Calculated properties

Task: estimate the r2SCAN result for tetragonal SrRhIrGe$_{2}$ (space group P4/nmm, tetragonal).
Answer: bulk modulus B 128 GPa

Q: What does r2SCAN give for cubic Ti$_{6}$Sn$_{2}$C (space group Fm$\bar{3}$m, cubic)?
A: The interband imaginary permittivity ε″ at 0.5 eV is 118, the interband imaginary permittivity ε″ at 0.75 eV is 29, the interband imaginary permittivity ε″ at 1 eV is 30, the interband imaginary permittivity ε″ at 1.25 eV is 22, the interband imaginary permittivity ε″ at 1.5 eV is 22 and the interband imaginary permittivity ε″ at 2 eV is 18.

Task: estimate the r²SCAN+U result for monoclinic MnB$_{2}$O$_{4}$ (space group P2$_{1}$/c, monoclinic).
Answer: conduction-band effective mass 7.80 mₑ

Task: estimate the r²SCAN+rVV10 result for orthorhombic RbKPtSe$_{2}$ (space group Imm2, orthorhombic).
Answer: atomic volume 27.6 Å³ per atom